{"formula": "a-InGaZnO4 cooled at a rate of 3 × 10¹² K/s", "case": "O atom (bonded to 2 In, 1 Ga and 1 Zn; 2.78 Å from the defect) at interstitial H (charge -1; as a hydroxyl; nearest metals Ga at 2.4 Å, Ga at 2.4 Å, Zn at 2.5 Å, In at 3.1 Å and In at 3.2 Å)", "xc": "r2SCAN", "remark": "not checked against measurements; a learned potential made the glass; metals trap two of the electrons, and in HSE06 such forms are almost never as stable as charge +1; includes a lasting rearrangement of the glass; without the cell's charged background, about 0.2 eV higher per unit of positive charge; with the core hole its sign may differ", "initial-state O 1s core-level binding energy shift relative to the O average in the defect-free film [eV]": 0.18, "initial-state O 1s core-level binding energy shift relative to the same atom in the defect-free structure [eV]": 0.26}